Crystal  Case  Functional  Remark  In 3d binding energy relative to the average for indium in the defect-free film [eV]
low-density a-InGaZnO₄ (ρ = 5.53 g/cm³)  In atom (neighbours O at 2.03, 2.15, 2.15 and 2.31 Å; H at 1.81 Å; nearest metal Zn at 3.16 Å; 1.81 Å from the defect) at an O vacancy holding two H (charge 0; as two H on metals; the missing O was bonded to 2 In and 2 Zn; nearest metals In at 2.0 Å, Zn at 2.2 Å, In at 2.3 Å, Zn at 2.5 Å and Zn at 3.5 Å)  HSE06 ΔSCF on r2SCAN geometries  not checked against measurements; a learned potential made the glass  0.19